AuAgSn2 (P-3m1) by GGA-PBE -> N(E) within ~0.2 eV of E_F 0.342 states/eV per atom, average v_F 10.93 10⁵ m/s
(001) Cu2NiSn surface (Cmcm), d_slab = 6.5 Å by GGA-PBE (remark: doubtful) -> N(E) within ~0.2 eV of E_F 0.604 states/eV per atom
orthorhombic NiGe (Pnma), (100) surface, 10.7 Å film by LDA -> N(E) within ~0.2 eV of E_F 0.443 states/eV per atom
InAl2 (P-3m1) by GGA-PBE -> N(E) within ~0.2 eV of E_F 0.438 states/eV per atom
(0001) D019 NbCo3 surface, d_slab = 4.1 Å by GGA-PBEsol -> N(E) within ~0.2 eV of E_F 2.017 states/eV per atom
Ni2CuSn (Ama2), (100) surface, 6.4 Å film by GGA-PBE -> N(E) within ~0.2 eV of E_F 0.673 states/eV per atom
(11-20) MnCo surface (P-6m2), d_slab = 8.5 Å by LDA (remark: doubtful) -> N(E) within ~0.2 eV of E_F 1.918 states/eV per atom
TaMoS2Se2 (Cm), 2D form, 2L by MS2 -> N(E) within ~0.2 eV of E_F 0.499 states/eV per atom
(100) D022 VPd3 surface (I4/mmm), d_slab = 7.6 Å by WC -> N(E) within ~0.2 eV of E_F 1.071 states/eV per atom, DOS spin polarization near E_F 47.66 %, maximum spin magnetic moment on a single atom 1.809 μ_B
MgAg2 (C2/m) by GGA-PBE -> N(E) within ~0.2 eV of E_F 0.268 states/eV per atom
Si2GeSn (P3m1) by AM05 (remark: doubtful) -> N(E) within ~0.2 eV of E_F 0.093 states/eV per atom
(11-20) Au2InSnBi2 surface (R3m), d_slab = 9.4 Å by GGA-PBE -> N(E) within ~0.2 eV of E_F 0.501 states/eV per atom
TaSnS4 (P2/m), 2D form, layer number N = 1 by LDA -> N(E) within ~0.2 eV of E_F 0.413 states/eV per atom
Ta2S5 (C2/m) by LDA (remark: doubtful) -> N(E) within ~0.2 eV of E_F 0.204 states/eV per atom
(110) MoGeSi surface (I4mm), d_slab = 6.9 Å by GGA-PBEsol -> N(E) within ~0.2 eV of E_F 0.706 states/eV per atom
NiCu6 (C2/m), (100) surface, 12.4 Å film by LDA -> N(E) within ~0.2 eV of E_F 0.433 states/eV per atom